Simulation summary

When As on B's site at the coherent twin boundary on (111) in BAs (F-43m) (a rotation twin, charge 0, relative to its site in the bulk) is calculated with HSE06 on r2SCAN geometries (VASP) (remark: not checked against measurements), the E_site (hexagonal stacking, 1.1 Å from the fault midplane toward the anion face) is 0.076 eV and the segregation energy in a cubic-stacked layer 1.7 Å from the fault centre towards the cation face is -0.255 eV.